TiNi2CuAl2 (Amm2), (010) surface, 6.3 Å film / DFT (LDA) / work function 4.63 eV
tetragonal strontium zinc antimonide (SrZnSb₂) (I4/mmm, No. 139), (100) surface, 10.9 Å film / HISS / work function 4.12 eV
tetragonal WAl intermetallic (P4/nmm, No. 129), (101) surface, 11.3 Å film / SOGGA / work function 4.00 eV
Y3PdIn2Al3 (P-62m), (10-10) surface, 6.2 Å film / HISS / work function 3.49 eV
cubic Sr₂Rh intermetallic (Fm3̄m, No. 225), (111) surface, 8.3 Å film / hybrid DFT (HSE06) / work function 2.36 eV
orthorhombic FeZn₂ intermetallic (Cmcm, No. 63), (001) surface, 8.4 Å film / HISS / work function 4.55 eV
Ti7Rh (Immm), (100) surface, 4.6 Å film / vdW-DF2 / work function 3.13 eV
RhZn2Al6 (P-62m), (10-10) surface, 6.1 Å film / DFT (r2SCAN) / work function 4.51 eV
tetragonal Ta₅W₄Al intermetallic (P4/mmm, No. 123), (101) surface, 9.6 Å film / DFT (r2SCAN) / work function 3.95 eV
tetragonal niobium selenide (Nb₅Se₄) (I4/m, No. 87), (110) surface, 13.9 Å film / BLYP / work function 3.38 eV
tetragonal SrCa₂Ga₂ intermetallic (I4/mmm, No. 139), (100) surface, 9.7 Å film / HSEsol / work function 2.63 eV
tetragonal Zr₄Ag₃ intermetallic (I4/mmm, No. 139), (100) surface, 5.0 Å film / hybrid DFT (HSE06) / work function 3.43 eV
tetragonal Ca₂Pd₂Bi intermetallic (P4/mbm, No. 127), (100) surface, 7.8 Å film / DFT (r2SCAN) (remark: doubtful) / work function 2.88 eV
Mg3Ag3Zn2 (Immm), (100) surface, 8.3 Å film / hybrid DFT (HSE06) / work function 3.66 eV
tetragonal palladium platinum germanide (PdPtGe) (I4̄m2, No. 119), (100) surface, 4.0 Å film / DFT (r2SCAN) / work function 5.00 eV
Cu₅Zn₂Al intermetallic, slab cut parallel to the (100) plane, about 7 Å thick ({110} on the underlying tetragonal axes), with Sn for the outermost Al / DFT (r2SCAN) / work function 4.54 eV
monoclinic copper zirconium telluride (Cu₂ZrTe₃) (C2/m, No. 12), (001) surface, 7.1 Å film / DFT (LDA) / work function 4.43 eV
tetragonal titanium antimonide (Ti₃Sb) (I4/mcm, No. 140), (100) surface, 10.4 Å film / hybrid DFT (HSE06) / work function 3.93 eV
Pd2AuCuSn4, (10-10) film, about 11 Å thick, with In for the outermost Sn / hybrid DFT (HSE06) / work function 3.97 eV
tetragonal uranium bismuth telluride (UBiTe) (P4/nmm, No. 129), (100) surface, 6.5 Å film / DFT (PBEsol) / work function 3.97 eV
Ti3Ni3Ge2Si (P-62m), (10-10) surface, 5.3 Å film / BEEF-vdW / work function 3.89 eV
trigonal PtAg intermetallic (P3̄m1, No. 164), (101̄0) surface, 9.6 Å film / hybrid DFT (HSE06) (remark: doubtful: the cells may differ in a second way, such as a distortion that only some of them made, so their differences needn't come from the stated change) / work function 4.81 eV
Ta3Mo (Immm), (010) surface, 9.2 Å film / DFT (r2SCAN) / work function 4.77 eV
tetragonal Ti₈Ta intermetallic (I4/mmm, No. 139), (110) surface, 6.1 Å film / DFT (PBEsol) / work function 4.13 eV
AuO (P21/c), (110) surface, 7.8 Å film / DFT (PBEsol) / work function 6.29 eV
orthorhombic cobalt boride (Co₃B) (Pnma, No. 62), (100) surface, 7.6 Å film / r2SCAN+rVV10 / work function 4.55 eV
orthorhombic indium telluride (In₂Te) (Cmcm, No. 63), (100) surface, 8.7 Å film / hybrid DFT (HSE06) / work function 4.18 eV
RhPd (P3m1), (11-20) surface, 6.8 Å film / hybrid DFT (HSE06) / work function 4.79 eV
Y3CuAl3Si2 (P-62m), (10-10) surface, 5.9 Å film / DFT (LDA) / work function 3.32 eV
tetragonal CaCo₂Sn₂ intermetallic (I4/mmm, No. 139), (101) surface, 3.9 Å film / WC (remark: doubtful) / work function 4.22 eV
CuInSn (R-3m), (11-20) surface, 4.5 Å film / r2SCAN+SOC / work function 4.22 eV
tetragonal Sc₂In₃ intermetallic (P4/m, No. 83), (100) surface, 3.5 Å film / DFT (r2SCAN) / work function 3.86 eV